Formula; Space group; System; Method; Result
HfPt2O6; P-31m; neutral O vacancy defect, supercell of 27 atoms; r2SCAN meta-GGA; "mean outward relaxation of the nearest neighbours around the defect -0.009 Å; largest host-atom relaxation distance 0.178 Å"
Ba2Pt2InSnGe4; P4mm; -; rev-vdW-DF2; DOS near E_F (about ±0.4 eV) 0.358 states/eV per atom
ordered Sn0.4375Ge0.375Si0.1875; Pm; In-for-Sn substitution (site 1 of 7), 1 in every 14 substituted; GGA-PBEsol; energy of substitution 0.3 eV
Hf3Zr3Ti2N8; Cm; neutral N vacancy defect (next to 2 Hf, 2 Ti and 2 Zr), supercell of 48 atoms; OFR2; DOS near E_F (about ±0.4 eV) 0.377 states/eV per atom
Hf2NbAl; Cmcm; -; HISS; DOS near E_F (about ±0.4 eV) 0.654 states/eV per atom
TiNbMo2Al12; I4/mmm; neutral Mo vacancy defect, 32 atoms per supercell, pure elements as reference; PET-MAD-S 1.6 (machine-learned potential); E_form 1.6 eV
Hf3PtS8; -; nanosheet; HSE06 hybrid DFT; E_vac − E_CBM 4.8 eV
BaSr2CrF8; P-1; -; r2SCAN meta-GGA; maximum spin magnetic moment on a single atom 3.264 μB